{"compound": "K₂MgCl₂I₂", "space_group": "I4/mmm", "method": "DFT (LDA)", "calculated widest gap near the Fermi level [eV]": 3.361, "calculated gap between filled and empty levels [eV]": 3.361}
{"compound": "InGa₇P₆Sb₂", "space_group": "Pm", "system": "neutral P antisite on the Sb site (PSb) (next to 4 Ga), 32-atom cell", "method": "DFT-HSE06", "calculated widest gap near the Fermi level [eV]": 1.258, "calculated gap between filled and empty levels [eV]": 1.258}
{"compound": "ordered Ba₀.₇₅Ca₀.₂₅", "space_group": "P4/mmm", "system": "(110)-oriented surface, 13.5 Å film", "method": "optB88-vdW", "work function [eV]": 2.67}
{"compound": "orthorhombic iron disilicide", "system": "Bi incorporated on the Si sublattice (BiSi) (site 1 of 2), 1 in 16", "method": "DFT-PBEsol", "remark": "doubtful: the moment doesn't fit the electron count, so bands are partly filled on this k-mesh", "net spin moment of the cell [μB]": 0.609, "largest spin moment on one atom [μB]": 0.185}
{"compound": "Rh2B", "space_group": "Pnma", "system": "(010) surface, 5.7 Å film", "method": "SG4", "remark": "doubtful: it includes the strain energy of another functional's geometry", "surface energy [J/m2]": 2.36}
{"compound": "YIr₂B₂", "space_group": "Fddd", "system": "(010)-oriented surface, 4.6 Å film", "method": "mTASK", "calculated band gap [eV]": 0.00}
{"compound": "Ti₂NbRu₆Al₃", "space_group": "P-3m1", "method": "DFT-HSE06", "remark": "doubtful: it includes the strain energy of another functional's geometry", "formation energy [eV/atom]": -0.96}
{"compound": "Cs₂NaCrF₆", "space_group": "Fm-3m", "method": "DFT (LDA)", "largest spin moment on one atom [μB]": 2.965}